Calculated properties

At the HSE06+D3(BJ) level, MoZrV₂Se₈ in P2/m (under 1 GPa) shows a net magnetic moment μ of 0.28 μB/atom.
According to PBEsol, Sm₂Ir₃PdSi₄ in P-4m2 has a net magnetic moment μ of 1.13 μB/atom.
According to HSE06, Nb₆Fe₇ in R-3m (under 8 GPa) has a net magnetic moment μ of 1.23 μB/atom.
According to rMS-RPBEl, Ba₂VO₃ in C2/m (fixed Sr₂VO₃ cell) has a net magnetic moment μ of 0.00 μB/atom.